{"formula": "CaIn2O4", "sg": "No. 227", "case": "(001) biaxial strain, ε = -3.6%", "xc": "HSE06", "density [g/cm3]": 5.718, "average distance from each atom to its closest neighbor [Å]": 2.170, "distance from calcium to the closest atom in its first coordination shell [Å]": 2.217, "distance from Ca to its farthest first-shell neighbor [Å]": 2.217, "strain along the (001) plane normal [%]": 4.791}